Compound & Space group & Method & Remark & Calculated excitonic binding energy entering the optical bandgap [eV] \\
\hline
K2ZnTe2 & P-4m2 & the Wannier-Mott model (on r2SCAN's masses and permittivity) & by the Wannier-Mott model & 0.07 \\
Ag$_3$PSe$_4$ & Pmn2$_1$, No. 31 & the Wannier-Mott model (on r2SCAN's masses and permittivity) & by the Wannier-Mott model & 0.03 \\
Zn$_4$BeS$_5$ & I-4, No. 82 & the Wannier-Mott model (on r2SCAN's masses and permittivity) & by the Wannier-Mott model & 0.07 \\